DFT results

With DFT-r2SCAN, we obtain for DyPdBi (F-43m) (at 600 K) a size of cubic forces relative to harmonic forces in per cent for classical thermal motion of 24, a 4ph percentage of the scattering rate of heat-carrying modes of 13 and an off-diagonal contribution to lattice thermal conductivity in percent of 2.

With DFT-r2SCAN, we obtain for VS (Cmcm, No. 63) (at 300 K) a size of cubic forces relative to harmonic forces in per cent for classical thermal motion of 16, a 4ph percentage of the scattering rate of heat-carrying modes of 6 and an off-diagonal contribution to lattice thermal conductivity in percent of 1.

Calculations on Ga₅P₃Se₂S (Pmm2, No. 25) (at 300 K) with DFT-r2SCAN yield a size of cubic forces relative to harmonic forces in per cent for classical thermal motion of 16, a 4ph percentage of the scattering rate of heat-carrying modes of 13 and an off-diagonal contribution to lattice thermal conductivity in percent of 1.

With r²SCAN+U, we obtain for MnGeTeO₆ (P3̄1c, No. 163) (at 300 K) a size of cubic forces relative to harmonic forces in per cent for classical thermal motion of 12, a 4ph percentage of the scattering rate of heat-carrying modes of 5 and an off-diagonal contribution to lattice thermal conductivity in percent of 3.

With DFT-r2SCAN, we obtain for BaAl₂TeO₆ (C2/c, No. 15) (at 300 K) a size of cubic forces relative to harmonic forces in per cent for classical thermal motion of 16, a 4ph percentage of the scattering rate of heat-carrying modes of 16 and an off-diagonal contribution to lattice thermal conductivity in percent of 9.

Calculations on CdInPSe (R3m) (at 300 K) with r²SCAN+rVV10 yield a size of cubic forces relative to harmonic forces in per cent for classical thermal motion of 20, a 4ph percentage of the scattering rate of heat-carrying modes of 23 and an off-diagonal contribution to lattice thermal conductivity in percent of 1.

Calculations on LiCaSb (Pnma) (at 300 K) with DFT-r2SCAN yield a size of cubic forces relative to harmonic forces in per cent for classical thermal motion of 19, a 4ph percentage of the scattering rate of heat-carrying modes of 8 and an off-diagonal contribution to lattice thermal conductivity in percent of 3.

Calculations on K₂LaBiTe₄ (P2/m, No. 10) (at 300 K) with r²SCAN+rVV10 yield a size of cubic forces relative to harmonic forces in per cent for classical thermal motion of 23, a 4ph percentage of the scattering rate of heat-carrying modes of 11 and an off-diagonal contribution to lattice thermal conductivity in percent of 10.

With DFT-r2SCAN, we obtain for PrScO₃ (Pnma, No. 62) (at 600 K) a size of cubic forces relative to harmonic forces in per cent for classical thermal motion of 20, a 4ph percentage of the scattering rate of heat-carrying modes of 14 and an off-diagonal contribution to lattice thermal conductivity in percent of 20.

Calculations on Sr3FeN3 (Cmcm) (at 600 K) with DFT-r2SCAN yield a size of cubic forces relative to harmonic forces in per cent for classical thermal motion of 27, a 4ph percentage of the scattering rate of heat-carrying modes of 10 and an off-diagonal contribution to lattice thermal conductivity in percent of 15.

With r²SCAN+rVV10, we obtain for GaOCl (Pmmn) (at 600 K) a size of cubic forces relative to harmonic forces in per cent for classical thermal motion of 21, a 4ph percentage of the scattering rate of heat-carrying modes of 18 and an off-diagonal contribution to lattice thermal conductivity in percent of 7.

With r²SCAN+rVV10, we obtain for tetradymite-type Bi₂TeSe₂ (at 600 K) a size of cubic forces relative to harmonic forces in per cent for classical thermal motion of 30, a 4ph percentage of the scattering rate of heat-carrying modes of 13 and an off-diagonal contribution to lattice thermal conductivity in percent of 17.